First-principles data

## Sc2Y2BBr5 in C2/m, neutral Y on the Sc site, 30-atom supercell, elemental reference states
DFT-LDA results
remark: doubtful: it includes the strain energy of another functional's geometry
formation energy: -0.22 eV